Simulation summary

Mo2SiO5 [I41/amd] / HSE06 / net moment: 0.0 μB/atom
Mg3Ga2O4 [P21/m] / PET-MAD, harmonic, on a structure that the potential relaxed and DFT didn't / lowest optical phonon at Γ (negative if imaginary) by a learned potential: 8 cm⁻¹ / highest phonon at Γ without the LO shift by a learned potential: 720 cm⁻¹ / lowest phonon among the waves that double the cell (negative if imaginary) by a learned potential: -5 cm⁻¹ / top of the phonon spectrum by a learned potential: 727 cm⁻¹